GaRh3Ho2 [R-3m] / DFT-r2SCAN (remark: 4f moments left out) / net magnetization: 0.00 Bohr magnetons per atom
CdBaSe2 [Pnma] / r²SCAN+rVV10 / net magnetization: 0.00 Bohr magnetons per atom
chromium gallium carbide MAX phase [P63/mmc] / DFT (LDA) / net magnetization: 0.00 Bohr magnetons per atom
Sb4Te2Se [R-3m] / r²SCAN+rVV10 / net magnetization: 0.00 Bohr magnetons per atom
barium magnesium tantalate [P63/mmc] / DFT-r2SCAN / net magnetization: 0.00 Bohr magnetons per atom
FeTaAs [Pnma] / DFT-r2SCAN / net magnetization: 0.00 Bohr magnetons per atom
RhIn3 [P42/mnm] / r²SCAN+rVV10 / net magnetization: 0.00 Bohr magnetons per atom
SnZnCuAgTe4 [I-4] / DFT-HSE06 / net magnetization: 0.00 Bohr magnetons per atom
Ag3SbS4 [Pmn21] / r²SCANh / net magnetization: 0.00 Bohr magnetons per atom
lithium pyrophosphate [P-1] / DFT-HSE06 / net magnetization: 0.00 Bohr magnetons per atom
Zr6O [P-31c] / DFT-r2SCAN / net magnetization: 0.00 Bohr magnetons per atom
Ti2ZrO6 [C2/m] / DFT-r2SCAN / net magnetization: 0.00 Bohr magnetons per atom